Formula & Space group & Case & experimental value & Theory & Remark & Result \\
\hline
In2Ga2SbAs3 & Pm & - & - & PET-MAD-S 1.6 (machine-learned potential) & - & Voigt–Reuss–Hill shear modulus 29.12 GPa; polycrystalline Young's modulus (Hill) 74.15 GPa; highest zone-center phonon frequency of the computed cell 254.3 cm^-1; enthalpy of mixing ΔH_mix from the R3m end members InGaSb2 and InGaAs2 21.19 meV atom⁻¹; ν_VRH 0.273; Vickers hardness HV from an empirical formula 4.397 GPa \\
Ti3Ta2NbC6 & P2/m, no. 10 & - & - & PET-OMAD-S (machine-learned potential) & - & incompressibility 260 GPa \\
β-Si3N4 & P63/m & (0001) surface, 4.4 Å film & - & hybrid DFT (HSE06) & - & ionisation energy 6.6 eV \\
YScGaN3 & P3m1 & under -3% of biaxial strain in the (0001) plane & - & DFT-PBE & - & unit cell dimension a 3.170 angstrom; length of lattice vector c 7.891 angstrom \\
BaPtZnGa(11-20) slab & R3m, no. 160 & thickness t = 8.8 Å & - & DFT (r2SCAN) & - & WF 2.9 eV \\
Hf2TiCN2 & Imm2 & neutral C-on-N antisite (site 2 of 2), 30-atom cell, from the pure elements & - & PET-MAD-S 1.6 (machine-learned potential) & - & E_form 1.6 eV \\
ordered Mg0.75Zn0.25S(110) slab & P4/mmm, no. 123 & thickness t = 12.7 Å & - & HSE06@PBE & - & computed minimum direct energy gap 2.670 eV \\
HfZr2Se6 & C2/m & sheet, 2 layers & - & PBE+D3(BJ) & - & ionisation energy 5.5 eV \\
TiTaNbC3(110) slab & I4mm, no. 107 & thickness t = 4.4 Å & - & DFT-PBE & - & density of electronic states g(E) within roughly 0.2 eV on either side of the Fermi level 0.407 states/eV per atom \\
bcc W & - & - & a = 3.16 Å (powder, Debye-Scherrer X-ray diffraction), density = 19.3 g/cm³ (bulk) & DFT-PBEsol & - & unit cell dimension a 3.153 angstrom; theoretical density 19.47 g cm⁻³; mean nearest-neighbour (NN) spacing 2.731 angstrom; minimum interatomic distance 2.731 angstrom \\
ScVTe10 & Amm2, no. 38 & 2D sheet, 1L nanosheet & - & DFT (LDA) & doubtful & density of electronic states g(E) within roughly 0.2 eV on either side of the Fermi level 0.400 states/eV per atom \\
wurtzite InP(10-10) slab & - & thickness t = 7.1 Å & InP (F-43m): surface energy = 0.86 J/m² (single crystal, (110) face, indentation bend fracture) & DFT (LDA) & - & E_surf 0.7 J m-2 \\
Pt2Mo-type VNi2 & Immm & (001) surface, 15.0 Å film & - & r²SCAN+rVV10 & - & density of electronic states g(E) within roughly 0.2 eV on either side of the Fermi level 1.056 states/eV per atom \\
ordered NiGe0.5Si0.5 & Pmn21, no. 31 & - & - & DFT (LDA) & - & density of electronic states g(E) within roughly 0.2 eV on either side of the Fermi level 0.290 states/eV per atom \\
scheelite ZrGeO4(001) slab & - & thickness t = 5.3 Å & - & optB88-vdW & - & ionisation energy 7.5 eV \\
Al2GeSiO7(010) slab & Cm, no. 8 & thickness t = 11.8 Å & - & HSE06@PBE & - & computed minimum direct energy gap 4.871 eV \\
NiCu4 & C2/m & - & - & DFT-PBE & - & unit cell dimension a 8.449 angstrom; b 2.551 angstrom; length of lattice vector c 6.246 angstrom; theoretical density 8.874 g cm⁻³; mean nearest-neighbour (NN) spacing 2.529 angstrom; ∠(a, c) of the conventional cell 119.5 deg \\
SrBaRhO4 & I4mm, no. 107 & - & - & DFT-PBEsol & - & density of electronic states g(E) within roughly 0.4 eV on either side of the Fermi level 0.528 states/eV per atom \\
γ-TiCu & P4/nmm & (001) surface, 17.5 Å film & - & DFT (LDA) & - & WF 4.3 eV \\
MgTiNi2Bi2 & R3m, no. 160 & - & - & MACE-MPA-0 (machine-learned potential) & - & lowest q = 0 optical phonon frequency ν_opt (minus sign if imaginary) 65.39 cm^-1 \\
CsPbBrCl2 & Pmn21 & - & - & DFT-PBE & - & conduction-band effective mass 0.79 m₀ \\
LiAg2Br3 & Cmmm, no. 65 & - & - & WC & - & conduction-band effective mass 0.21 m₀ \\
Cd3SSeTe & Imm2 & (010) surface, 8.9 Å film & - & DFT-PBE & - & E_surf 0.2 J m-2 \\
NaCl-type LaAs(001) slab & - & thickness t = 12.2 Å & - & DFT (r2SCAN) & - & E_vac − E_CBM 3.7 eV \\
HfSnS4 & P3m1 & P substituting for S (site 3 of 4), 25% P & - & PBEsol0 & doubtful & net spin magnetization integrated over the cell 0.120 μB; highest spin moment of any atom 0.053 μB \\
HfSiC2 & R3m, no. 160 & La substitutional on Hf (La_Hf), site fraction 1/7 & - & DFT (r2SCAN) & - & net spin magnetization integrated over the cell 0.999 μB; highest spin moment of any atom 0.390 μB \\
δ-Ni2Al3 & P-3m1 & - & - & DFT (r2SCAN) & - & V/N 14 Å³ per atom \\
La2O2Bi2Se3S & - & 2D sheet & - & DFT-PBE & doubtful & E_vac − E_CBM 4.3 eV \\
ordered Ta0.75Nb0.25P & C2, no. 5 & - & - & HSE03 & - & computed VBM–CBM gap 0.0 eV \\
SrCa3Cd4Br16 & - & 2D sheet & - & hybrid DFT (HSE06) & - & computed VBM–CBM gap 4.6 eV \\
rhombohedral Al4C3 & R-3m & (11-20) surface, 8.4 Å film & bulk Al4C3 (R-3m): band gap = 2.0 eV (approximate value) & DFT-PBEsol & - & computed VBM–CBM gap 1.0 eV \\
Sc2ZnO4 & Fd-3m, no. 227 & - & - & DFT-PBEsol & - & formation enthalpy -3.0 eV/atom \\